crystal  space group  system  theory  remark  ΔE<sub>sub</sub> [eV]
SrZn<sub>2</sub>Al<sub>5</sub>  No. 71  substitutional Ga on the Al site (7-fold site), 1 in 20  r²SCAN  -  -0.10
A15 Nb<sub>3</sub>Si  No. 223  substitutional vanadium on the Nb site, 1 in 24  LDA  doubtful: it includes the strain energy of another functional's geometry  0.12
Ti<sub>2</sub>NbSi<sub>2</sub>  No. 127  substitutional Sc on the Ti site, 1 in 12  r2SCAN-L  doubtful: it includes the strain energy of another functional's geometry  0.40
YRuGa<sub>5</sub>  No. 123  substitutional Fe on the Ru site, 1 in 4  HSE  -  2.42
ordered Sn<sub>0.4</sub>Ge<sub>0.6</sub>S<sub>0.4</sub>Se<sub>0.6</sub>  No. 8  substitutional Pb on the Ge site (site 1 of 3), 1 in 9  HSE  doubtful: it includes the strain energy of another functional's geometry  -0.83
Hf<sub>5</sub>Ga  No. 65  substitutional Ge on the Ga site, 1 in 6  GGA-PBEsol  -  -0.22
Ti2Ag  I4/mmm  Ru substituting for Ag, 1 in 9  r²SCAN  -  -0.68
Zn<sub>2</sub>PBr  No. 115  substitutional Se on the Br site, 1 in 8  PET-OMat-S (machine-learned potential)  -  0.35
Ti<sub>3</sub>WAl<sub>2</sub>C<sub>2</sub>  No. 156  substitutional Zr on the Ti site (site 2 of 3), 1 in 12  HSE  -  0.48
MnCo<sub>3</sub>Ga<sub>4</sub>  No. 123  substitutional Ir on the Co site (8-fold site), 1 in 12  PET-OMat-S (machine-learned potential)  -  -0.09
Cu2HgSiSe2Te2  Fmm2  Ga substituting for Hg, 1 in 4  r2SCAN+SOC  doubtful: it includes the strain energy of another functional's geometry  0.22
BaCu<sub>2</sub>Si  No. 166  substitutional Li on the Cu site, 1 in 16  HSE  doubtful: it includes the strain energy of another functional's geometry  -0.06
Co3NiSi2  Pmn21  Ir substituting for Co (site 2 of 3), 1 in 12  PET-OMat-S (machine-learned potential)  -  0.04
ordered Ba<sub>0.75</sub>Sr<sub>0.25</sub>  No. 187  substitutional Cs on the Ba site (next to 12 Ba), 1 in 27  HSE  -  0.53
BaCrO<sub>4</sub>  No. 88  substitutional Mo on the Cr site, 1 in 10  N12  doubtful: it includes the strain energy of another functional's geometry  -1.30
LuScO<sub>3</sub>  No. 194  substitutional Y on the Sc site, 1 in 6  r²SCAN  -  0.40
Sn<sub>2</sub>Si<sub>5</sub>  No. 12  substitutional P on the Si site (site 2 of 5), 1 in 30  SevenNet-0 (machine-learned potential)  -  -0.20
Nb<sub>3</sub>B<sub>2</sub>  No. 127  substitutional Zn on the Nb site (12-fold site), 1 in 18  r2SCAN+SOC  doubtful: it includes the strain energy of another functional's geometry  1.03
D022 VAl<sub>3</sub>  No. 139  substitutional Sc on the Al site (site 1 of 2), 1 in 27  PET-OMAD-S (machine-learned potential)  -  0.40
TiZr<sub>2</sub>TaSe<sub>8</sub>  No. 12  substitutional Te on the Se site (site 1 of 4), 1 in 16  r2SCAN+D3(BJ)  -  0.67
ZrCuGa  Pnma  Fe substituting for Cu, 1 in 8  HSE  doubtful: this method may have relaxed the cell to another structure than the given one  1.06
FeIr<sub>4</sub>  No. 12  substitutional Cu on the Fe site, 1 in 6  MACE-MPA-0 (machine-learned potential)  -  0.75
Ag<sub>2</sub>AsS<sub>3</sub>  No. 8  substitutional Cl on the S site (next to 2 Ag and 2 As), 1 in 15  mBEEF  doubtful: it includes the strain energy of another functional's geometry  -1.68
Fe<sub>5</sub>B<sub>2</sub>Si  No. 69  substitutional Pb on the Fe site (4-fold site), 1 in 20  SevenNet-0 (machine-learned potential)  -  6.13
SnTiO<sub>3</sub>  No. 6  substitutional Bi on the Sn site, 1 in 6  GGA-PBEsol  doubtful  0.95
orthorhombic SiAs2  Pbam  Ga substituting for Si (site 1 of 2), 1 in 16  HSE06+D3(BJ)  -  0.37
Nb6WPd  I4/mmm  Zr substituting for Nb (next to 12 Nb, 1 Pd and 1 W), 1 in 24  GGA-PBEsol  -  0.29
Cu2FeSnS4  I-42m  Cd substituting for Cu, 1 in 8  r²SCAN  not the ground state  0.21
α-Ta<sub>2</sub>C  No. 164  substitutional Na on the Ta site, 1 in 18  r²SCAN  -  4.51
sapphire (Al<sub>2</sub>O<sub>3</sub>)  -  substitutional P on the Al site, 1 in 16  vdW-DF2  doubtful: it includes the strain energy of another functional's geometry  7.56
stannite-type Cu<sub>2</sub>ZnGeTe<sub>4</sub>  -  substitutional Rh on the Ge site, 1 in 5  PET-MAD-S 1.6 (machine-learned potential)  -  0.78
AgBiF<sub>4</sub>  No. 109  substitutional Sn on the Bi site, 1 in 4  GGA-PBEsol  doubtful  0.50